Simulation summary

## Laves phase CsBi₂ (Fd3̄m)
DFT (PBEsol) results
volume: 37.3 Å³ per atom

## SnSi₃ (P3m1)
PW91 results
volume: 24.4 Å³ per atom

## TiZrO4 (P-4m2)
DFT (PBE) results
volume: 10.9 Å³ per atom

## WMoSe₄ (Pmmn), -0.5% uniaxial strain parallel to [010]
GFN1-xTB (tight binding) results
volume: 19.2 Å³ per atom